Calculated properties

Bi2Se2S in R3m by r2SCAN+SOC (remark: The undoped crystal's own electrons and holes change the coefficient by 10 μV/K or more up to 10¹⁸ per cm³ at 300 K, up to 10¹⁹ at 600 K and up to 10²⁰ at 900 K, and the second set's often at heavier doping and lower temperature too. Those values, of which some even have their sign reversed, hang on the gap, and on giving electrons and holes the same relaxation time. r2SCAN usually makes a gap too narrow. HSE06 gives these bands a gap of 0.38 eV) -> Seebeck coefficient S of the undoped material at 900 K -58 μV/K
Cu2ZnSnS4 in P-42c by HSE06+SOC -> a-axis Seebeck coefficient αa (undoped, T = 600 K) -614 μV/K, Sc (undoped, 600 K) -590 μV/K
W3MoSe8 (tungsten molybdenum selenide) in P-6m2 by HSE06+SOC -> a-axis Seebeck coefficient αa (undoped, T = 600 K) -93 μV/K, a-axis Seebeck coefficient αa (undoped, T = 900 K) -1 μV/K, Sc (undoped, 600 K) -677 μV/K, Sc (undoped, 900 K) -417 μV/K
LaPdP (lanthanum palladium phosphide) in P63/mmc by HSE06+SOC -> a-axis Seebeck coefficient αa (undoped, T = 600 K) -8 μV/K
Ge2Sb2Se5 in P-3m1 by r2SCAN+SOC (remark: The undoped crystal's own electrons and holes change the coefficient by 10 μV/K or more up to 10¹⁸ per cm³ at 600 K and up to 10¹⁹ at 900 K, and the second set's often at heavier doping and lower temperature too. Those values hang on the gap, and on giving electrons and holes the same relaxation time. r2SCAN usually makes a gap too narrow. HSE06 gives these bands a gap of 0.38 eV) -> a-axis Seebeck coefficient αa (undoped, T = 300 K) -24 μV/K
Ca3TeSe2 in P-3m1 by HSE06+SOC -> a-axis Seebeck coefficient αa (undoped, T = 900 K) -207 μV/K, Sc (undoped, 900 K) -1172 μV/K
BaMgSi (barium magnesium silicide) in Pnma by r2SCAN+SOC (remark: The undoped crystal's own electrons and holes change the coefficient by 10 μV/K or more up to 10¹⁸ per cm³ at 300 K, up to 10¹⁹ at 600 K and up to 10²⁰ at 900 K, and the second set's often at heavier doping and lower temperature too. Those values hang on the gap, and on giving electrons and holes the same relaxation time. r2SCAN usually makes a gap too narrow. HSE06 gives these bands a gap of 0.37 eV) -> intrinsic Sbb(300 K) 14 μV/K
Zr2FePdBi2 intermetallic in I-42d by HSE06+SOC -> Seebeck coefficient S of the undoped material at 600 K -204 μV/K, Seebeck coefficient S of the undoped material at 900 K -134 μV/K
Ge7Si25 in P1 by HSE06+SOC -> undoped thermopower at 600 K with ∇T along the direction of best electrical conduction 177 μV/K, Seebeck coeff. (intrinsic, 2nd most conductive direction, 600 K) -41 μV/K, Seebeck coeff. (intrinsic, 2nd most conductive direction, 900 K) 19 μV/K
Hf2CuGe4 in Cmcm by r2SCAN+SOC (remark: The undoped crystal's own electrons and holes change the coefficient by 10 μV/K or more up to 10²¹ per cm³ at 300 K, up to 10²¹ at 600 K and up to 10²¹ at 900 K, and the second set's often at heavier doping and lower temperature too. Those values hang on the overlap, and on giving electrons and holes the same relaxation time) -> Seebeck coefficient S of the undoped material at 300 K 6 μV/K, Seebeck coefficient S of the undoped material at 600 K 9 μV/K, Seebeck coefficient S of the undoped material at 900 K 12 μV/K
In4Te3 in Pnnm by HSE06+SOC -> intrinsic Sbb(900 K) -9 μV/K
hexagonal ZnIn2S4 in P-3m1 by HSE06+SOC -> Sc (undoped, 600 K) -739 μV/K, Sc (undoped, 900 K) -458 μV/K